DFT results

Task: estimate the r2SCAN result for the (102) surface of Rb3CuO2 (P41212).
Answer: surface formation energy 0.35 J m⁻²

Task: estimate the PBEsol result for GaV₆C₄ (#63).
Answer: ωln 32.4 meV and λ⟨ω²⟩ 585 meV²

Task: estimate the r2SCAN result for ordered Hf₀.₅Zr₀.₅Fe₂ (#216).
Answer: ρ_calc 9.29 g/cm3, formation energy with respect to competing phases 3 meV/atom, cohesion energy 5.34 eV/atom and density of states at the Fermi level 0.55 per eV per atom

Q: What does Boltzmann equation in r²SCAN give for PtPb₂O₆ (#58) (temperature: 300)?
A: The r2SCAN Boltzmann-equation mean phonon linewidth relative to frequency at 300 K is 1.60 % and the relative coherence contribution to the lattice thermal conductivity at 300 K (BTE, r2SCAN) is 4.00 %.

Task: estimate the r2SCAN result for HfTlTe₂ (0001) (#166).
Answer: surface formation energy 0.04 J m⁻²

Q: What does r²SCAN+rVV10 give for BiLi (1 1 1) (#225)?
A: The surface formation energy is 0.42 J m⁻².

Q: What does r²SCAN+rVV10 with independent particles and HSE06's gap, at long wavelengths give for AgYTe₂ (#113)?
A: The independent-particle birefringence Δn in the long-wavelength limit is 0.096 and the long-wavelength refractive index (IPA) is 3.05.

Q: What does r2SCAN give for GaInCu₂Te₄ (#121)?
A: The ρ_calc is 5.93 g/cm3, the formation energy with respect to competing phases is 5 meV/atom and the cohesion energy is 3.11 eV/atom.

Task: estimate the HSE06 result for AcN (#225).
Answer: average volume per atom 20.9 Å^3/atom

Q: What does r²SCAN+rVV10 give for perovskite HfCaS₃?
A: The average volume per atom is 21.6 Å^3/atom.

Q: What does r²SCAN, with independent particles give for ZnNiPr (#189)?
A: The k (film, λ = 248 nm) is 2.28 and the film refractive index at 248 nm is 1.32.

Task: estimate the HSE06 result for Sr2CdWO6 (P21/c).
Answer: calculated lowest direct bandgap 4.84 eV, ρ_calc 6.91 g/cm3 and formation energy with respect to competing phases -18 meV/atom